Simulation summary

Formula & Symmetry & System & Theory & Energy cost of O$_{2}$ loss within the random-phase approximation (RPA) [eV per molecule] \\
\hline
GaV$_{2}$O$_{4}$ & I4$_{1}$/amd & reaction: release_O2 & the RPA on a reaction (on r²SCAN's orbitals) & 7.72 \\